DFT results

Crystal; Case; Method; Remark; Shortest nonbonded distance from Mo of the adsorbed species to H of the substrate surface [Å]; Largest Δr(Mo–Cl) upon adsorption [Å]; Largest Δr(Mo–O) upon adsorption [Å]
MoO2Cl2 adsorbed on 4H-SiC(000-1), with one H on each top C atom; coverage 1.02 per nm², intact; r2SCAN+rVV10; the gap nearly closes, so it's sensitive to the cell and method; 3.37; 0.008; 0.007